compound	space group	case	theory	remark	specific surface energy [J/m²]
CaCuZnAl	R3m, No. 160	(11-20) facet, 6.4 Å thin film	PBEsol	-	1.15
CrB-type VB	-	(100) facet, 6.0 Å thin film	PBEsol	-	4.78
Co₅Pd₃	P3m1, No. 156	(11-20) facet, 3.9 Å thin film	PBEsol	-	2.34
CaSe2O5	C2/c	(001) surface, 10.7 Å film	r2SCAN+D3(BJ)	-	0.36
MnIr₄	I4/m, No. 87	(110) facet, 4.2 Å thin film	PBEsol	not the ground state	3.54
Ag₃Te	P6₃/mmc, No. 194	(0001) facet, 4.7 Å thin film	PBEsol	-	0.65
NiTa2O6	P42/mnm	(100) surface, 4.7 Å film	PBEsol	-	1.19
Ga₂Al₃P₃Sb₂	Imm2, No. 44	(100) facet, 8.1 Å thin film	WC	doubtful: it includes the strain energy of another functional's geometry	0.73
V₅Se₄	I4/m, No. 87	(101) facet, 12.3 Å thin film	MACE-MPA-0 (machine-learned potential)	-	1.01
Mg7In2	P-31m	(10-11) surface, 8.1 Å film	PBEsol	-	0.72
YAu₂In	P6₃/mmc, No. 194	(10-10) facet, 12.2 Å thin film	r2SCAN+SOC	doubtful: it includes the strain energy of another functional's geometry	1.35
CaLa₄Te₅	I4/mmm, No. 139	(001) facet, 16.0 Å thin film	PET-MAD-S 1.6 (machine-learned potential)	-	0.42